DFT results

Crystal; Space group; Case; Functional; Remark; Magnesium-25 hyperfine interaction along the principal axis of weakest coupling [MHz]; ²⁵Mg principal hyperfine coupling constant of intermediate magnitude [MHz]; Largest-magnitude principal value of the ²⁵Mg hyperfine tensor [MHz]
MgO; Fm-3m; Ga on Mg's site next to Li on Mg's site, charge -1, spin 1/2, about C2v symmetry, nucleus: Mg with 6 O at 2.07 to 2.14 Å, 4.09 Å from the atom with the most spin, mean of 2 alike; hybrid DFT (HSE06); "this charge is never the stable one; the isotropic part lacks core polarization"; -6.19; -6.19; -7.07